DFT results

Crystal & Space group & System & Method & Remark & Highest-frequency Γ mode without LO–TO splitting [cm⁻¹] \\
\hline
MgHg2Zn3Te6 & P3m1 & uniaxial strain ε = -1.2% along [0001] & PET-OMAD-S+D3(BJ) (machine-learned potential) & without LO-TO splitting & 290 \\
KCs2P & Fm-3m & - & PET-OMat-S+D3(BJ) (machine-learned potential) & without LO-TO splitting & 122 \\
C15b Laves phase MgCu4Sn & - & - & PET-OMAD-S (machine-learned potential) & without LO-TO splitting & 308 \\
Mg2ZnCdTe4 & Pm & biaxially strained by -2.4% in the (001) plane & PBEsol & without LO-TO splitting & 273 \\